Simulation summary

* MgO in Fm-3m, Li on Mg's site, charge 0, spin 1/2, about C4v symmetry, nucleus: Mg with 6 O at 2.01 to 2.21 Å, 2.21 Å from the atom with the most spin: r2SCAN on HSE06 geometries (remark: HSE06, which gave the structure, may spread the hole too far) quadrupole coupling eQVzz/h of ²⁵Mg 2.71 MHz, net spin on the atom (in its Voronoi cell) 0.002 electrons